Calculated properties

non-crystalline SiO$_{2}$ with 4.1 surface OH groups per square nanometer, reaction Ru(PhEt)(Et-chd) → Ru(PhEt)* + Et-chd (Ru(PhEt)(Et-chd) = (1-ethyl-1,4-cyclohexadiene)(ethylbenzene)ruthenium) at a full inhibitor layer of acetic acid (bound by AcOH + OH* → C2H3O2* + H2O; 3.4 per nm²), less one molecule per cell,, 1.45 nm² cell; HSE06-D3(BJ)//r2SCAN+rVV10 (remark: not checked against measurements; from a constrained structure, not a true saddle; one patch of a glass that a learned potential made; the constraint may raise the top; the slab has a lower form; the true top may be higher); saddle-point energy relative to the isolated reactants: 1.86 eV; change in transition-state energy on inhibition, inhibited minus uninhibited, most favourable site on each surface: 1.50 eV
the reaction CH3NH* → CH2NH* + H* on Si-terminated PtSi(011) (axes b < a < c); optB88-vdW//rev-vdW-DF2 (remark: not checked against measurements); reaction energy at infinite separation of the adsorbed species: 0.09 eV
zinc-blende silicon carbide, phosphorus replacing silicon complexed with the carbon vacancy (P$_{\mathrm{Si}}$–V$_{\mathrm{C}}$), in its lowest form at each charge; DD-r2SCAN (remark: not checked against measurements); relaxation volume ΔV$_{rel}$ of the 0 charge state: -1.9 Å3; minimum dE_f/dε over defect orientations for biaxial tensile strain in the (001) plane, charge state 0: -6 meV/%; (dE_f/dε_∥)_max over orientations, (001) biaxial strain, tension positive, q = 0: 126 meV/%; strain derivative of the defect formation energy for uniaxial stress along [110] (tensile strain positive), charge state 0, minimum over defect orientations: -63 meV/%; strain sensitivity of the defect formation energy under [110] uniaxial tensile stress, signed maximum over orientations (q = 0): 197 meV/%
Co adatom defect in free-standing monolayer MoSe$_{2}$ (2H phase); r2SCAN+rVV10 (remark: not checked against measurements); q = 0 formation energy w.r.t. hcp Co: 2.89 eV
isolated neutral Ag–Lu diatomic system, lowest electronic state found, head-on collision, by centre-of-mass energy; scalar-relativistic Hartree-Fock (remark: not checked against measurements); apsis of the collision at 1 eV: 2.279 angstrom; apsis of the collision at 3 eV: 2.067 angstrom; apsis of the collision at 10 eV: 1.751 angstrom; apsis of the collision at 30 eV: 1.473 angstrom; apsis of the collision at 100 eV: 1.188 angstrom; apsis of the collision at 300 eV: 0.949 angstrom
gas-phase DEA reaction PtBr$_{2}$ + e⁻ → PtBr⁻ + Br; B2GP-PLYP-D3(BJ)//ωB97X-D3(BJ) (remark: not checked against measurements); reaction threshold energy from thermochemistry at 0 K: 0.69 eV
interstitial O in a stack of monoclinic HfO2(001) between TaN(001) electrodes, 3.4 Å inside the electrode from interface 1, 7.5×10¹³ per cm²; r²SCAN (remark: one site in one model; includes a wider rearrangement of the stack; not checked against measurements); defect formation energy for electrons exchanged with the electrode Fermi level, with respect to O$_{2}$ molecules: -2.30 eV
cleavage of the In(NH$_{2}$)$_{2}$–H bond in gas-phase InH(NH$_{2}$)$_{2}$; PBE0-D3(BJ)//ωB97X-D3(BJ) (remark: not checked against measurements); BDE(0 K): 2.89 eV
isolated neutral Ar–Pb diatomic system, lowest electronic state found, head-on collision, by centre-of-mass energy; scalar-relativistic MP2 (remark: not checked against measurements); apsis of the collision at 300 eV: 0.882 angstrom; apsis of the collision at 1000 eV: 0.634 angstrom; apsis of the collision at 3000 eV: 0.4426 angstrom
silicon, substitutional sulfur impurity complexed with the chlorine interstitial (S$_{\mathrm{Si}}$–Cl$_{\mathrm{i}}$), charge 0, spin 1/2, about Cs symmetry, nucleus: Si with 4 Si at 2.35 to 2.36 Å, 5.61 Å from the atom with the most spin, mean of 2 alike; PBEsol on HSE06 geometries; N↑ − N↓ in the atom's Voronoi cell: 0.017 electrons
perovskite SrTiO3 with 1 Hf for Ti in 4 formula units, (001) film at +3% biaxial strain, space group P2, pseudocubic axes a ≤ b; PBEsol on r2SCAN+rVV10 geometries (remark: not checked against measurements; for one orientation of the dopants); mean Z*$_{aa}$(Ti): 5.64 e; mean Born charge of titanium in the b direction: 5.64 e; mean Z*$_{cc}$(Ti): 6.71 e; mean Z*$_{aa}$(O): -2.79 e; mean Born charge of oxygen in the b direction: -2.79 e; mean Z*$_{cc}$(O): -3.03 e
amorphous In-Ga-Zn-O (In:Ga:Zn = 5:1:3), O atom (bonded to 3 In and 1 Zn; to 2 In and 1 Zn without the defect; 3.92 Å from the defect) at interstitial H (charge -1; as a hydroxyl; nearest metals Zn at 2.4 Å, In at 2.6 Å, In at 2.7 Å, In at 2.7 Å and In at 2.8 Å); r²SCAN (remark: such values missed their lab check; a learned potential made the glass; it may ionize in a larger cell; metals trap two of the electrons, and in HSE06 such forms are almost never as stable as charge +1; the sign means little, as η is near 1); electric quadrupole coupling constant C_Q of the O-17 nucleus: 1.91 MHz; quadrupolar asymmetry parameter η$_{Q}$: 0.97